Computed values

crystal, symmetry, functional, remark, energy of mixing from SrBiO3 and SrSbO3 in the R3 structure [meV/atom]
Sr₂BiSbO₆, R3, DFT-PBEsol, doubtful: the cell and its end members may not have kept one structure, -130.9